When the reaction WH2Cp2(g) + 10 HCOOH(g) → W(s) + 20 CO(g) + 16 H2(g) is calculated with RPBE//rev-vdW-DF2 (remark: this method missed its lab check, putting depositions too far uphill), the ΔE_elec of reaction is 19.50 eV, the free energy change of the reaction at 200 °C, 1 bar of each gas is -1.16 eV, the free energy change of the reaction at 300 °C, 1 bar of each gas is -4.63 eV and the free energy change of the reaction at 400 °C, 1 bar of each gas is -8.13 eV.
When the reaction 1/3 [CuCl]3(g) + 1/2 chd(g) → Cu(s) + 1/2 C6H6(g) + HCl(g) (chd: 1,3-cyclohexadiene) is calculated with r²SCAN+rVV10//rev-vdW-DF2 (remark: this method missed its lab check, putting depositions too far uphill), the ΔE_elec of reaction is -0.41 eV, the free energy change of the reaction at 200 °C, 1 bar of each gas is -0.83 eV, the free energy change of the reaction at 300 °C, 1 bar of each gas is -0.90 eV and the free energy change of the reaction at 400 °C, 1 bar of each gas is -0.98 eV.